- SiC in F-43m, sulfur replacing carbon at the silicon core of the Lomer edge dislocation, Burgers vector 1/2⟨110⟩, line along ⟨110⟩, glide plane (001), core structure: 5/7 ring, one defect per 12.3 Å of line: DFT-r2SCAN (remark: the crystal between the cell's cores is strongly sheared) distance from S to its nearest atom (in the bulk, charge +2) 2.18 Å, Löwdin charge of S (in the bulk, charge +2) 0.02 e
- Nb in Im-3m, S interstitial at the 1/2⟨111⟩ edge dislocation, Burgers vector 1/2⟨111⟩, line along ⟨112⟩, glide plane (110), one defect per 8.0 Å of line: DFT-PBEsol distance from S to its nearest atom (at the core) 2.33 Å, Löwdin charge of S (at the core) 0.06 e, distance of its best site from the core's centre 1.5 Å, excess Voronoi volume of its best site in the clean core 4.8 %